First-principles data

AlZn4Au3Sr2 in No. 21 by N12 → electronic DOS in a window of about ±0.4 eV centered on the Fermi energy 0.433 states/eV per atom